DFT results

Crystal; Space group; System; Method; Result
C1 La6 N2 O3; C2/m; neutral lanthanum-site vacancy (next to 2 C, 1 N and 3 O), 36-atom cell; WC; density of states within about 0.4 eV of the Fermi level 0.245 states/eV per atom
L12 Pt3Ag; Pm-3m; tin substitutional on silver, 1 in 8; GGA-PBEsol; density of states within about 0.4 eV of the Fermi level 0.845 states/eV per atom
barium disilicide; P6/mmm; cesium substitutional on barium, 1 in 12; r²SCAN; density of states within about 0.4 eV of the Fermi level 0.505 states/eV per atom
MnCo2Ge; Fm-3m; Zn substituting for Ge, 1 in 8; r²SCAN; "density of states within about 0.4 eV of the Fermi level 0.462 states/eV per atom; spin polarisation near the Fermi level 41.79 %; net spin moment of the cell 38.61 μB; largest spin moment on one atom 3.206 μB"
Pt6 Ta1 V1; P4/mmm; hafnium substitutional on vanadium, 1 in 4; GGA-PBEsol; "density of states within about 0.4 eV of the Fermi level 0.703 states/eV per atom; spin polarisation near the Fermi level 63.91 %; net spin moment of the cell 7.257 μB; largest spin moment on one atom 1.992 μB"
As1 Sc3 Te1; P21/m; indium substitutional on scandium (12-fold site), 1 in 18; optB88-vdW; density of states within about 0.4 eV of the Fermi level 0.788 states/eV per atom
Fe1 Ge1 Mg2 Rh4; P4/mmm; neutral magnesium-site vacancy (site 2 of 2), 32-atom cell; GGA-PBEsol; "density of states within about 0.4 eV of the Fermi level 0.435 states/eV per atom; spin polarisation near the Fermi level 13.41 %; net spin moment of the cell 17.5 μB; largest spin moment on one atom 3.277 μB"
Ni5 P1 Pt6; Immm; -; HISS; "density of states within about 0.4 eV of the Fermi level 0.239 states/eV per atom; spin polarisation near the Fermi level -16.12 %; largest spin moment on one atom 1.392 μB"